| Compound | Space group | Functional | Remark | Result |
|---|---|---|---|---|
| Cs2CdGeSe4 | Pca2_1 | r2SCAN+rVV10 | - | density ρ 4.82 g/cm^3; E_hull (compound itself excluded from the hull) 21 meV per atom; atomisation energy per atom 3.18 eV atom⁻¹ |
| Ba2TcSi7O18 | P312 | r2SCANh | the magnetic order is undecided | largest local moment 1.77 μ_B; saturation magnetic polarisation Js 0.10 T; lowest energy among non-FM spin configurations, referenced to FM 0.0 meV per magnetic atom |